First-principles data

According to optB88-vdW//rev-vdW-DF2, the reaction Al(C2H5)2I* → Al(C2H5)I* + C2H5* on Al/Sc-terminated Al3Sc(111) (remark: this method puts whole depositions too far uphill; an adsorbate has partly split) has a reaction energy E_rxn, non-interacting separate adsorbates of 0.13 eV.